r2SCAN meta-GGA run on NiNb3S6 in P6322, (10-10) surface, ending in NiNb2S4 over NiNb2S4 finished: work function = 4.51 eV
r2SCAN meta-GGA run on (101)-oriented D022 NbAl3 surface in I4/mmm, top layer Al, then Al and Nb finished: work function = 3.78 eV
r2SCAN meta-GGA run on SrAlSi in P-6m2, (10-11) surface, ending in Al over Sr finished: work function = 3.50 eV
r2SCAN meta-GGA run on (001)-oriented Sc3Pt2Au surface in P4/mmm, top layer Sc, then Pt, Sc and Pt finished: work function = 3.77 eV
r2SCAN meta-GGA run on (001)-oriented Ce3Ni2Sn7 surface in Cmmm, top layer CeNi2Sn4, then Ce2Sn3 finished: work function = 4.21 eV
r2SCAN meta-GGA run on (11-20)-oriented epsilon-TiO surface, top layer 3 Ti, then O finished: work function = 3.94 eV; vs measured: TiO (phase not stated): work function 4.7 eV (photoemission spectroscopy)
r2SCAN meta-GGA run on Fe2MnAl in I4mm, (101) surface, ending in half a plane of Fe over Al finished: work function = 3.96 eV
r2SCAN meta-GGA run on (10-10)-oriented SrAgGa surface in P-6m2, top layer a half layer of Sr, then Ga finished: work function = 2.17 eV
r2SCAN meta-GGA run on (101)-oriented HfTi2Pd4Sb4 surface in I-42m, top layer Pd, then TiSb finished: work function = 4.14 eV
r2SCAN meta-GGA run on La4CoSnBi in Cmcm, (001) surface, ending in La2CoSnBi over 2 La finished: work function = 3.75 eV
r2SCAN meta-GGA run on (0001)-oriented Sc3ZrSn2C2 surface in P3m1, top layer Sc, then C, Sc, Sn and Zr finished: work function = 4.05 eV
r2SCAN meta-GGA run on (011)-oriented ZrMnIr surface in Imma, top layer Zr, then Ir finished: work function = 4.07 eV